DFT results

crystal & system & theory & isotropic ¹³C hyperfine coupling a [MHz] & axial ¹³C hyperfine coupling b (A∥ = a + 2b) [MHz] & net spin on the atom (in its Voronoi cell) [electrons] \\
\hline
4H-carborundum & Si-site Y, 4H polytype, charge 0, spin 1/2, on the quasi-cubic site of Si, about Cs symmetry, nucleus: C with 4 Si at 1.91 to 1.95 Å and 1 Y at 2.91 Å, 3.2 Å from the atom with the most spin & DD-PBE0 on HSE06 geometries & 0.76 & 3.24 & 0.029 \\